DFT results

1. BiSb3Te6 [Cm]: r2SCAN+rVV10 and r2SCAN average ion-clamped dielectric constant 33.24